Calculated properties

crystal, space group, functional, result
Co4AlS8, F-43m, r2SCAN meta-GGA, volume per atom 16.6 Å³/atom
BaAuO2, P63/mmc, r2SCAN meta-GGA, Fermi-level DOS projected onto Ba 5d orbitals (per eV per Ba atom) 0.16; Fermi-level DOS projected onto Au 5d orbitals (per eV per Au atom) 1.22; Fermi-level DOS projected onto O 2p orbitals (per eV per O atom) 1.19
Pd2HfSn, Pmmn, r2SCAN meta-GGA, N(EF) including spin-orbit coupling 0.32 per eV per atom
V12Sn3Sb, Pmmm, r2SCAN meta-GGA, average QTAIM charge of V 0.43 e; average QTAIM charge of Sn -1.25 e; average QTAIM charge of Sb -1.38 e
Ag2GaSbS4, Pmn21, r2SCAN meta-GGA, me*[001] 0.34 mₑ; electron effective mass me* along the a direction 0.50 mₑ; me*[010] 0.80 mₑ
CsSr2OsO5, Immm, r2SCAN shifted to the HSE06 gap, "n (E ∥ a, λ = 589 nm) 2.70; refractive index at 589 nm for light polarized along b 2.13; nc(589 nm) 2.21"
Pd6Cu5Zn, Cmmm, r2SCAN meta-GGA, average volume of palladium atoms by Bader partitioning 15.7 Å³; average volume of copper atoms by Bader partitioning 10.9 Å³; average volume of zinc atoms by Bader partitioning 10.7 Å³
Sc2TeSe, R-3m, r2SCAN meta-GGA, imaginary part of the interband dielectric function at 0.5 eV 54; imaginary part of the interband dielectric function at 0.75 eV 16; imaginary part of the interband dielectric function at 1 eV 10; imaginary part of the interband dielectric function at 1.25 eV 12; imaginary part of the interband dielectric function at 1.5 eV 18; imaginary part of the interband dielectric function at 2 eV 6.4
SrCa3Pt, Cmmm, r2SCAN meta-GGA, distance between the nearest calcium and platinum atoms 2.94 Å; distance between the nearest strontium and calcium atoms 3.82 Å
VWB2, Amm2, r2SCAN meta-GGA, stiffness matrix element C11 628 GPa; stiffness matrix element C12 185 GPa; stiffness matrix element C13 172 GPa; stiffness matrix element C22 563 GPa; stiffness matrix element C23 201 GPa; stiffness matrix element C33 634 GPa
Mg2Rh5AuB2, P4/mbm, r2SCAN meta-GGA, L* (CIELAB colour) 80; CIELAB a* -3; CIELAB b* 5; chroma in the CIE L*a*b* colour space 6
ZnBeS2, R3m, r2SCAN meta-GGA, calculated Eg 3.30 eV